According to r2SCAN+rVV10, P on Se's site in MgZnSe2 (P-4m2) (an ordered alloy) has a Bader charge of the P atom (defect charge +2) of -0.58 e, a Bader charge of the P atom (defect charge 0) of -1.17 e and a Bader charge of the P atom (defect charge -1) of -1.55 e.
At the r2SCAN+rVV10 level, a neutral P atom on C's site in clean diamond(001)-2×1 (1.01 nm² cell) (remark: a carrier lies partly on the slab's underside; includes a rearrangement of the surface; its electronic state is in doubt; the reference's carrier lies at the surface, so it depends on that one's depth) shows a Bader charge of the P atom (in the third atomic layer (under a dimer row)) of 3.19 e.